DFT results

With vdW-DF2, we obtain for a (11-20)-oriented surface of rhombohedral Hf1 O3 Pb1 (#148) (slab thickness = 5.6 Å) an electron affinity χ of 3.1 eV. Calculations on a (100)-oriented surface of monoclinic Ac1 H1 O2 (#11) (slab thickness = 4.3 Å) with r2SCAN meta-GGA yield a surface energy of 0.5 J/m². Calculations on Se substituting for Br (next to 2 Be) in CsBeBr3 (Cmc21) (1 in 18) with r2SCAN meta-GGA yield an a-axis lattice constant of 7.571 angstrom, a lattice constant b of 14.26 angstrom, a c of 6.283 angstrom, an average bond length at the dopant site (2 nearest neighbors) of 2.216 angstrom and a ΔV_atom/V_atom of 0.514 %. With PET-OMat-S (machine-learned potential), we obtain for K4NiPdTe4 (C2/m) a B_0 of 23 GPa. Calculations on monoclinic Ag2 Au1 C6 Na3 (#12) with DFT-LDA yield an enthalpy of mixing ΔH_mix from the P4/mmm end members NaAgC2 and NaAuC2 of -1.911 meV per atom. With HSE06 hybrid DFT, we obtain for a (010)-oriented surface of monoclinic Pb6 Se5 (#12) (slab thickness = 6.3 Å) (remark: doubtful: this k-mesh is coarse for a metal) an electron affinity χ of 4.8 eV. With DFT (PBEsol), we obtain for a neutral native gold interstitial in tetragonal Au4 Mg1 Si3 Sr2 (#115) (supercell size: 40 atoms) a N(E) within ~0.4 eV of E_F of 0.370 states/eV per atom. With vdW-DF3-opt1, we obtain for a neutral arsenic-site vacancy (next to 3 Al and 1 Ga) in rhombohedral Al1 As5 B2 Ga2 (#160) (supercell size: 30 atoms, reference: pure elements) (remark: doubtful: it includes the strain energy of another functional's geometry) a ΔE_f of 2.1 eV. With rVV10, we obtain for a sheet of HgSe (Pnma) (1 layer) an electron affinity χ of 4.4 eV. Calculations on cubic Ba1 Bi1 Hg1 Rb1 (#216) with MACE-MPA-0+D3(BJ) (machine-learned potential) yield an average volume per atom of 38 Å3/atom. With rev-vdW-DF2, we obtain for a film, in (110) orientation, of Ag3 Pt2 (film thickness ~9 Å, {210}-oriented with respect to the parent cubic axes, Au in place of the outermost Ag) a work function Φ of 5.3 eV. With r2SCAN meta-GGA, we obtain for orthorhombic As1 Ca2 Mg1 P1 (#36) a conduction-band effective mass of 0.38 m0.